First-principles data

Q: What does PBE+D3(BJ) give for CuSe3 (P4/mmm)?
A: The energy of formation is 0.1 eV/atom.

Q: What does LAK give for Ag3Cu3Sn2 (R3m) (remark: doubtful: it includes the strain energy of another functional's geometry)?
A: The energy of formation is 0.2 eV/atom.

Q: What does MACE-MPA-0+D3(BJ) (machine-learned potential) give for Hg4SeTe3 (R3m)?
A: The energy of formation is -0.1 eV/atom.

Q: What does PBE+D3(BJ) give for MnVS2Se2 (P-6m2) (remark: not the ground state)?
A: The energy of formation is -0.6 eV/atom.